compound; space group; theory; lowest optical phonon at the zone centre (negative if imaginary) [cm⁻¹]
MgAg2SiS2Se2; C2; GGA-PBEsol; 41.16
Rb2Sb2SSe3; P1, No. 1; MACE-MPA-0 (machine-learned potential); 26.00